Simulation summary

- scheelite lutetium vanadate, Ca-on-Lu substitution (Ca$_\text{Lu}$), 1 in 4: DFT-r2SCAN net spin magnetic moment per cell 1 Bohr magnetons, maximum site-projected spin moment 0.114 Bohr magnetons
- cadmium indium oxide (I4$_1$/amd, #141), Pt-on-Cd substitution (PtCd), 1 in 4: BEEF-vdW net spin magnetic moment per cell 2.073 Bohr magnetons, maximum site-projected spin moment 1.351 Bohr magnetons
- Cs2V5O13 (I4mm), S substituting for O (site 4 of 4), 1 in 26: DFT-PBEsol net spin magnetic moment per cell 1.984 Bohr magnetons, maximum site-projected spin moment 0.458 Bohr magnetons
- trilead tetraoxide (Pbam, #55), B-on-O substitution (BO) (4-fold site), 1 in 16: v2-sregTM net spin magnetic moment per cell 0.999 Bohr magnetons, maximum site-projected spin moment 0.241 Bohr magnetons
- Cs$_2$MoCl$_4$Br$_2$ (I4/mmm, #139), K-on-Cs substitution (KCs), 1 in 8: vdW-DF-cx net spin magnetic moment per cell 8 Bohr magnetons, maximum site-projected spin moment 1.599 Bohr magnetons
- ordered Sr$_{1.25}$Ca$_{0.75}$Si (Pm, #6), neutral Sr vacancy (VSr) (site 1 of 5), 24-atom cell: TASK net spin magnetic moment per cell 2 Bohr magnetons
- zinc tungsten oxide (P2/c, #13), Br-on-O substitution (BrO) (3-fold site), 1 in 16: DFT (LDA) net spin magnetic moment per cell 1 Bohr magnetons, maximum site-projected spin moment 0.545 Bohr magnetons
- ordered MoS$_{1.25}$Te$_{0.75}$ (Pm, #6), Bi-on-Te substitution (BiTe) (site 1 of 3), 1 in 6: BEEF-vdW (remark: doubtful: the moment doesn't fit the electron count, so bands are partly filled on this k-mesh) net spin magnetic moment per cell 0.875 Bohr magnetons, maximum site-projected spin moment 0.237 Bohr magnetons